crystal, case, functional, remark, transition level above valence band of In0.5Ga0.5As (+1/0) [eV]
interstitial H near the interface of Al2O3 on As-terminated In0.5Ga0.5As(001), "1.2 Å inside In0.5Ga0.5As from interface 2 between its bottom As-terminated (001) surface and Al2O3, bound to 1 As in the +1 charge state and 1 As in the -1 state", HISS, one site in one model; one charge is only metastable; the same calculation in HSE06 missed its lab check, 1.16